First-principles data

Σ3 (111) symmetric tilt grain boundary about the [1-10] axis in CsCl-type NiAl, with Ag substituting for Ni, 1.76 solute atoms per nm² by r2SCAN (remark: not checked against measurements) → most-stable-site segregation energy, bulk NiAl same-site reference, negative when bound -0.32 eV